{"compound": "hydroxylated α-quartz SiO2(0001) (9.7 geminal silanols/nm²)", "system": "etch step (*O)2Si(OH)2 + H3PO4(g) → (*O)Si(OH)2(OPO(OH)2) + *OH (H3PO4 breaking the Si-O back bond), 1.44 nm² cell", "method": "r2SCAN+rVV10", "length of the new Si-O bond in the product [Å]": 1.67, "length of the new O-H bond in the product [Å]": 0.98}